First-principles data

compound	system	functional	remark	sliding barrier (out of AbBcA BcCaB stacking) [meV per unit cell]	sliding barrier per area (out of AbBcA BcCaB stacking) [meV/Å²]	sliding barrier (out of AbBcA CaAbC stacking) [meV per unit cell]
bilayer of α-In2Se3-type Ga2Se3 (fourfold side down) sliding from AbBcA BcCaB to AbBcA CaAbC stacking	site letters run upward through the stack, cations lowercase and anions uppercase	optB86b-vdW	not checked against measurements; rough, as the gap is nearly or fully closed; sensitive to the choice of valence shells; a change to the β form may be easier than sliding	22.04	1.762	12.64